Calculated properties

r2SCAN+rVV10 run on WF6 adsorption on fluorinated rutile-phase SnO2(110) (4.7 F_t and 4.7 F_br per nm²), intact molecule, surface coverage 0.78 nm^-2 finished: shortest nonbonded distance from adsorbate W to surface F = 3.43 Å, largest change in W-F bond length on adsorption = 0.010 Å